Computed values

Pd13Tl9 (P-3m1), neutral Pd interstitial, 44-atom cell, Tl-rich | hybrid DFT (HSE06) (remark: doubtful: it includes the strain energy of another functional's geometry) | E_f 1.2 eV
Ba2Au3Si (Pmm2), neutral Au vacancy (next to 2 Si), 24-atom cell, from the pure elements | TM (remark: doubtful: it includes the strain energy of another functional's geometry) | E_f 1.4 eV
BaRhBiO6 (P312), neutral Bi interstitial (Bi_i), 27-atom cell, μi = μi(pure element) | hybrid DFT (HSE06) (remark: doubtful: it includes the strain energy of another functional's geometry) | E_f -2.7 eV
ZrTa3C4 (Pmmm), neutral vacant Ta site (Va_Ta) (site 1 of 2), 32-atom cell, μi = μi(pure element) | DFT (PBEsol) (remark: doubtful) | E_f 5.2 eV
Sr2LaNbN4 (Pmn21), neutral Sr interstitial (Sr_i), 32-atom cell, μi = μi(pure element) | hybrid DFT (HSE06) (remark: doubtful: it includes the strain energy of another functional's geometry) | E_f 3.7 eV
Ga5AlSb6 (Pm), neutral Al interstitial (Al_i), 24-atom cell, μi = μi(pure element) | r2SCAN+SOC (remark: doubtful: it includes the strain energy of another functional's geometry) | E_f 2.0 eV
CeNi2Si2 (I4/mmm), neutral Ce vacancy, 25-atom cell, from the pure elements | hybrid DFT (HSE06) (remark: doubtful: it includes the strain energy of another functional's geometry) | E_f 5.7 eV
YScO3 (yttrium scandate) (R-3), neutral F interstitial defect (F_i), 40-atom cell, μi = μi(pure element) | DFT-LDA (remark: doubtful: it includes the strain energy of another functional's geometry) | E_f -1.2 eV
YRhAl5 (P4/mmm), neutral Y antisite on the Al site (Y_Al) (11-fold site), 56-atom cell, μi = μi(pure element) | mBEEF (remark: doubtful: it includes the strain energy of another functional's geometry) | E_f 1.4 eV
La2Rh4Ge3Si (P-4m2), neutral Ge vacancy (4-fold site), 40-atom cell, from the pure elements | DFT (PBEsol) | E_f 1.6 eV
Y2Cu3GaGe4 (P-4m2), neutral Ge antisite on the Cu site (Ge_Cu) (4-fold site), 30-atom cell, μi = μi(pure element) | DFT (PBEsol) | E_f 1.9 eV
Mn3FePt2Ni6 (Pmm2), neutral Mn antisite on the Ni site (Mn_Ni) (site 3 of 3), 24-atom cell, μi = μi(pure element) | DFT (r2SCAN) (remark: doubtful) | E_f 0.3 eV
FeAg2ZnO4 (P2/m), neutral Ag vacancy (site 1 of 2), 32-atom cell, from the pure elements | DFT (r2SCAN) | E_f 1.2 eV
Hg2Zn4S3Se3 (P1), neutral vacant Hg site (Va_Hg) (next to 4 S), 24-atom cell, μi = μi(pure element) | hybrid DFT (HSE06) (remark: doubtful: it includes the strain energy of another functional's geometry) | E_f 3.5 eV
V3Cr2Al2 (R-3m), neutral Al antisite on the Cr site (Al_Cr), 28-atom cell, μi = μi(pure element) | DFT (r2SCAN) (remark: doubtful: it includes the strain energy of another functional's geometry) | E_f 0.2 eV
Cd4HgZnSe6 (P3m1), neutral Se interstitial, 48-atom cell, from the pure elements | optB88-vdW (remark: doubtful: it includes the strain energy of another functional's geometry) | E_f 1.3 eV
Ta2Te2Se, neutral Se vacancy in a sheet, 30-atom cell, from the pure elements | hybrid DFT (HSE06) (remark: doubtful: it includes the strain energy of another functional's geometry) | E_f 3.3 eV
PdZn3 (I4/mmm), neutral Zn vacancy (site 1 of 2), 36-atom cell, Zn-rich | MACE-MPA-0 (machine-learned potential) | E_f 0.8 eV
CdHg5Se2Te4 (Cm), neutral Te-on-Se antisite (next to 4 Hg), 36-atom cell, from the pure elements | DFT-LDA (remark: doubtful: it includes the strain energy of another functional's geometry) | E_f 0.0 eV
YScSe2 (P-3m1), neutral Sc antisite on the Se site (Sc_Se), 36-atom cell, μi = μi(pure element) | DFT (PBEsol) | E_f 6.6 eV
YCu3Ga2 (P63/mmc), neutral vacant Cu site (Va_Cu) (7-fold site), 36-atom cell, μi = μi(pure element) | PET-MAD-S 1.6 (machine-learned potential) | E_f 0.7 eV
Cs4Au3Ag (Pmm2), neutral vacant Au site (Va_Au) (site 3 of 3), 32-atom cell, μi = μi(pure element) | N12 (remark: doubtful: it includes the strain energy of another functional's geometry) | E_f 0.4 eV
ScAuO3 (Cmmm), neutral vacant Sc site (Va_Sc), 30-atom cell, μi = μi(pure element) | DFT (r2SCAN) | E_f 13.2 eV
Ba4Bi2O (P21/m), neutral vacant O site (Va_O), 28-atom cell, μi = μi(pure element) | MACE-MPA-0 (machine-learned potential) | E_f 5.4 eV